1. ordered CuIn0.5Al0.5S2 in I-42m, (100)-oriented surface, 10.8 Å thick layer: r2SCAN nearest-neighbor distance averaged over all atoms 2.289 Å, slab thickness d between the centres of the outermost atoms 10.46 Å, smallest interatomic separation 2.190 Å